Within r²SCAN+rVV10//rev-vdW-DF2, the reaction Ir(C2H4)2(acac)* → Ir(CH3C(O)CC(CH3)O)(C2H4)2* + H* on Ir(211) precovered with 5.5 H per nm² (1.82 nm² cell, acac: acetylacetonate) (remark: the same calculation in rev-vdW-DF2 missed its lab check on clean surfaces' barriers) is found to have an activation energy (E_a) relative to the adsorbed reactant state of 1.07 eV, a TS energy vs. gas-phase reactant of -1.55 eV and a change in transition-state energy from the clean surface, with both energies relative to the gas of 1.43 eV.
the reaction Rh(hfac)(CO)2* → Rh(hfac)(CO)* + CO* on Rh(211) precovered with 11.2 B per nm² (1.78 nm² cell, hfac: hexafluoroacetylacetonate) was studied in rev-vdW-DF2 (remark: this method missed its lab check on clean surfaces' barriers), where its activation energy (E_a) relative to the adsorbed reactant state equals 0.14 eV and its TS energy vs. gas-phase reactant equals -3.13 eV.